Computed values

[ωB97M-V//ωB97X-D3(BJ)] gaseous PEt⁻, anion of: ethylphosphorus: ground-state spin multiplicity = 2
[ωB97M-V/SMD//B3LYP-D4] fourth transition state in the aqueous cleavage of the Si-N bond of Si(NH2)3-N(CH3)SiH3 (a cluster model of SiCN) by HF, 3 further explicit waters, etchant at 1 mol/L, associative path; at this point: Si-N breaks: Si-N Wiberg bond order (bond to the leaving group) = 0.19, intrinsic atomic orbital charge on the central Si = 1.80 e, intrinsic atomic orbital charge on the leaving N = -0.83 e
[ωB97M-V/SMD//B3LYP-D4] third transition state in the aqueous cleavage of the Ta-O bond of TaO(OH)2-OTaO(OH)2 (a cluster model of Ta2O5) by NH2OH (by its O), 3 further explicit waters, etchant at 1 mol/L, a path on which the metal first binds the new group; at this point: Ta-O breaks: Ta-O Wiberg bond order (bond to the leaving group) = 0.04, intrinsic atomic orbital charge on the central Ta = 1.93 e, intrinsic atomic orbital charge on the leaving O = -0.83 e
[HSE06] baddeleyite-type hafnium dioxide, fluorine–hydrogen complex (F_i–H_i), μ_tot(q = +1) = 1 μB, μ_tot(q = 0) = 0 μB (remark: from an extrapolated curve; such values missed their lab check): relaxation energy (charge +1, from the geometry of charge 0) = 1.38 eV, Huang Rhys factor (charge +1, from the geometry of charge 0) = 42
[ωB97M-V without VV10//ωB97X-D3(BJ)] gaseous Sn(allyl), name: (allyl)tin (remark: not checked against measurements): mean static electronic polarizability = 13.3 Å³
[r²SCAN] In-Ga-Zn oxide (amorphous, 3:1:2 metal atomic ratio), In atom (bonded to 5 O; 2.72 Å from the defect) at interstitial H (charge +1; as a hydroxyl; nearest metals In at 2.6 Å, In at 2.6 Å, In at 2.7 Å, Ga at 2.8 Å and Ga at 2.9 Å) (remark: not checked against measurements; a learned potential made the glass; without the cell's charged background, about 0.2 eV higher per unit of positive charge; with the core hole its sign may differ): initial-state In 1s binding-energy shift (relative to its element's mean in the defect-free film) = 0.25 eV, initial-state In 1s binding-energy shift (relative to the same atom without the defect) = 0.22 eV
[ωB97X-D3(BJ)] gas-phase ligand exchange IrCp(CO)2 + AlCl3 → IrCl(CO)2 + AlCpCl2: transition-state entropy at 298 K and 1 bar (relative to the separated reactants, singlet path, step 2 of 2) = -189.9 J/(mol K), zero-point contribution to the transition-state enthalpy (relative to the separated reactants, singlet path, step 2 of 2) = 0.4 kJ/mol
[transition-state theory on r2SCAN-D4//PBE0-D3(BJ)] gas-phase reaction VOCl3 + NH3 → VOCl2(NH2) + HCl (remark: not checked against measurements; the barrier from the reactants' complex may be much higher): log10 of the rate per molecule in s⁻¹ under 100 Pa of the co-reactant (200 °C) = -4.2, log10 of the rate per molecule in s⁻¹ under 100 Pa of the co-reactant (300 °C) = -2.9, log10 of the rate per molecule in s⁻¹ under 100 Pa of the co-reactant (400 °C) = -2.0
[r2SCAN+rVV10] methylated a-SiO2 (SiOCH model) with 2.8 Si-CH3 and 1.4 OH per nm², inhibitor layer of pivalic acid (bound by tBuCOOH + OH* → C5H9O2* + H2O), slab cell with a surface area of 1.45 nm² (remark: this method missed its lab check on layers' densities and losses; another form might fill its gaps; one patch of a glass that a learned potential made; the slab may have a lower form; this layer may not form): reaction energy per added molecule (from 0 to 0.7 per nm²) = -0.14 eV, reaction energy per added molecule (from 0.7 to 1.4 per nm²) = 0.59 eV
[dielectric-dependent range-separated hybrid r2SCAN] S substituting for W in an isolated 2H-WS2 monolayer biaxially stretched by 4% (remark: a charge is only barely stable): most stable charge with Fermi level in mid gap = 0.00 e, highest stable charge = 1 e, lowest stable charge = -1 e
[ωB97M-V//ωB97X-D3(BJ)] gas-phase negative ion formation via e⁻ + CoOCl → CoCl⁻ + O (remark: not checked against measurements; unsure, as CCSD(T) disagrees): thermochemical threshold energy at 0 K = 2.50 eV
[LDA] polar orthorhombic (Pca21) ZrO2 with Ga on 6.25% of the cation sites and Ta on 6.25% of the cation sites, 0 GPa, Zr28Ga2Ta2O64 quasirandom supercell, single configuration, single domain, 1-axis on the long axis, 3-axis on the polarization vector as defined from cubic fluorite (remark: not checked against measurements): piezoelectric constant d33 = -3.2 pm/V, piezoelectric constant d31 = -2.6 pm/V, piezoelectric constant d32 = -3.1 pm/V, piezoelectric constant d15 = -3.0 pm/V, piezoelectric constant d24 = 11.6 pm/V, piezoelectric constant d33,f of a clamped film (along c) = -5.07 pm/V